Simulation summary

formula & space group & case & functional & remark & result \\
\hline
tetragonal MoTi4 & I4/m & (100)-oriented surface, 10.7 Å thick & HSEsol & - & work function 3.8 eV \\
tetragonal Al3Co3NbTa & P4mm & Ru_{Co} defect (next to 4 Al, 4 Co and 4 Ta), substitution level 1/12 & DFT (r2SCAN) & - & substitution energy -0.9 eV \\
monoclinic BiFO3S & P21/m & (001)-oriented surface, 12.9 Å thick & DFT-PBEsol & - & surface energy 0.3 J/m2 \\
Nb3Mo3CN5 & P3m1 & B substituting for C, 1 in 4 & DFT-PBEsol & - & substitution energy 0.0 eV \\
trigonal CoNi2Si4V2 & P3m1 & - & DFT-PBEsol & - & density of states within about 0.2 eV of the Fermi level 0.585 states/eV per atom; spin polarisation near the Fermi level 53.24 %; shear modulus (Hill average) 66.90 GPa; Young's modulus (Hill average) 178.4 GPa; elastic constant C11 257.6 GPa; elastic constant C12 145.2 GPa \\
Ta2NbVO10 & Amm2 & - & OFR2 & - & calculated widest gap near the Fermi level 2.022 eV; calculated gap between filled and empty levels 2.022 eV \\
tetragonal Au3Ge4La2Pd & P-4m2 & In_{Ge} defect (site 2 of 3), substitution level 1/16 & r²SCAN+SOC & doubtful: it includes the strain energy of another functional's geometry & substitution energy -0.2 eV \\
rhombohedral AuBaPd2 & R-3m & (11-20)-oriented surface, 6.9 Å thick & DFT-PBEsol & - & work function 3.7 eV \\
tetragonal Ca2InMgO & P4/mmm & - & r²SCAN+D3(BJ) & - & formation energy -1.5 eV/atom \\
trigonal FeIO6Rb & P312 & - & hybrid DFT (HSE06) & - & volume 15 Å³/atom \\
KDP-type AsH6NO4 & - & W_{As} defect, substitution level 1/4 & TASK & doubtful: the cell's symmetry or starting geometry may have kept it from a lower structure & largest spin moment on one atom 0.009 μB \\
tetragonal Mg2Se5Zn3 & I-4m2 & (100)-oriented surface, 6.1 Å thick & hybrid DFT (HSE06) & - & calculated smallest direct gap 2.854 eV \\
monoclinic CuSbSe3Sn & P21/m & - & DFT-PBEsol & doubtful: the gap is so narrow that the bands may be inverted & hole mass (harmonic mean over directions) 0.230 m_e \\
monoclinic Hf2NiSi2 & C2/m & V_{Hf}× defect (8-fold site), 30-atom supercell & hybrid DFT (HSE06) & doubtful: the average over energy may be far from the value at the Fermi level itself, and can even change the other way & density of states within about 0.4 eV of the Fermi level 0.340 states/eV per atom \\
tetragonal Ni2PtRu & P4/mmm & (110)-oriented surface, 7.4 Å thick & DFT (LDA) & doubtful: it includes the strain energy of another functional's geometry & surface energy 2.9 J/m2 \\
rhombohedral Cd4MgS2Te3 & R3m & - & DFT (r2SCAN) & - & formation energy -0.7 eV/atom \\
Y3ZnAl2 & P-3m1 & - & DFT-PBEsol & - & bulk modulus 69 GPa \\
Y7Rh3 & P63mc & neutral Y vacancy (site 1 of 3), 40-atom cell & DFT-PBEsol & - & density of states within about 0.4 eV of the Fermi level 0.941 states/eV per atom \\
WPt6In & P4/mmm & Cd substituting for In, 1 in 4 & DFT (r2SCAN) & - & lattice constant a 3.966 Å; lattice constant c 8.004 Å; mean distance from the doped site to its 12 nearest neighbours 2.872 Å; change in volume per atom -0.150 % \\
PdNi2Au3Sn6 & P-3m1 & (10-10) surface, 10.7 Å film & PET-OMat-S (machine-learned potential) & - & surface energy 0.7 J/m2 \\
trigonal BaFe2O9PbSr2 & P-3m1 & - & DFT (r2SCAN) & - & magnetic moment 0.5 μB/atom \\
trigonal C2Hf3N4Ti3 & P3m1 & W_{Hf} defect (site 3 of 3), substitution level 1/12 & hybrid DFT (HSE06) & - & substitution energy 2.7 eV \\
monoclinic CaLi2Mg2N6Si2Sr & C2 & - & PET-MAD-S 1.6 (machine-learned potential) & - & transverse speed of sound in a polycrystal 4.753 km/s; elastic Debye temperature 684.1 K \\
ScPdIn2 & C2/m & (110) surface, 6.7 Å film & DFT (r2SCAN) & doubtful & density of states within about 0.2 eV of the Fermi level 0.793 states/eV per atom \\